Calculated properties

At the rev-vdW-DF2//r2SCAN+rVV10 level, the reaction Al* + 3 F* + CO(g) → Al vacancy + AlF3(CO)(g) at a top Al atom (originally bonded to 3 O and 3 F) on fluorinated α-Al2O3(0001) with 15.3×10¹⁴ F/cm² (in-plane supercell area: 1.37 nm2) (remark: not checked against measurements) shows a total reaction energy per atom removed of 3.37 eV.
According to HSE06-D3(BJ)//r2SCAN+rVV10, the reaction Ni* + 2 Cl* + PEt3(g) → Ni vacancy + NiCl2(PEt3)(g) at a top Ni atom (originally bonded to 5 Cl) on NiCl2(10-14) surface (in-plane supercell area: 1.44 nm2) (remark: not checked against measurements; a structure isn't fully relaxed; another spin state is close in energy) has a total reaction energy per atom removed of 1.77 eV.
At the rev-vdW-DF2//r2SCAN+rVV10 level, the reaction Ir* + 3 Hacac(g) → Ir(acac)3(g) + 1.5 H2(g) at the added Ir atom (originally bonded to 3 Ir) on Ir(111) with a single adatom (in-plane supercell area: 1.59 nm2) (remark: not checked against measurements; its electronic state is in doubt) shows a total reaction energy per atom removed of -0.61 eV.
At the rev-vdW-DF2//r2SCAN+rVV10 level, the reaction Hf* + 4 F* + 4 SiH4(g) → Hf vacancy + HfH4(g) + 4 SiH3F(g) at a top Hf atom (originally bonded to 6 F) on HfF4(100) surface (in-plane supercell area: 1.52 nm2) (remark: r2SCAN+rVV10 missed its lab check on which materials etch) shows a total reaction energy per atom removed of 7.70 eV.